Computed values

Ni4Zn (R-3m, #166), neutral Zn_Ni (next to 9 Ni and 3 Zn), simulation box of 35 atoms
functional: PBEsol
average outward breathing displacement of the defect's nearest neighbours: 0.025 Å
maximum host-atom displacement: 0.044 Å

HfTaSSe3 (P3m1), neutral Hf vacancy, 24-atom cell
functional: HSE06+D3(BJ)
mean density of states in a window of roughly ±0.4 eV centred on E_F: 0.488 states/eV per atom

MnCuGa (P63/mmc), (11-20) surface, 8.2 Å film
functional: PBEsol
net spin moment: 1.05 μB per atom

Al3Ga2N3As2 (C2)
functional: HSE06
cell volume per atom: 14.7 Å^3/atom

Y2Pt4InAl, (10-10)-oriented film, around 8 Å in thickness
functional: HISS
calculated VBM–CBM gap: 0.00 eV

Bi2Te3 (Pnma, #62)
functional: r2SCAN+D3(BJ)
heat of formation: -0.22 eV/atom
lab value: Bi2Te3 (R-3m): formation enthalpy -77.4 kJ/mol (298 K)

Pt6Ni5P (Immm)
functional: r²SCAN
net spin moment: 0.46 μB per atom

BaGeOsO6(11-20) surface (P312, #149), 5.2-Å-thick slab
functional: PBEsol
calculated direct band gap: 1.677 eV

Sr2Al3Sn (R-3m, #166), Ca_Sr, 1 in every 8 substituted
functional: HSE06
remark: doubtful: it includes the strain energy of another functional's geometry
substitutional energy: -0.02 eV

Ti3Sn(100) surface (I4/mmm, #139), 4.0-Å-thick slab
functional: r²SCAN
mean density of states in a window of roughly ±0.2 eV centred on E_F: 1.042 states/eV per atom

RbScTe2(11-20) surface (P63/mmc, #194), 6.4-Å-thick slab
functional: PBEsol
VBM depth below vacuum: 4.07 eV

MgLaZn2In (I-4m2, #119), Pb_In, 1 in every 5 substituted
functional: HSE06
substitutional energy: 0.01 eV

La3YZn3Ga (R3m, #160)
functional: PBEsol
aggregate compressional wave velocity V_P: 3.789 km/s
v_t (polycrystal): 2.091 km/s
θ_D from elastic constants: 239.3 K

Mo2GaC, (10-10)-oriented film, around 8 Å in thickness
functional: vdW-DF3-opt1
electron work function: 4.50 eV

Ag4SiSe4(010) surface (Cm, #8), 4.4-Å-thick slab
functional: r²SCAN
electron work function: 5.44 eV

Ca2AgGa5 (Cmcm, #63)
functional: PBEsol
cell volume per atom: 20.1 Å^3/atom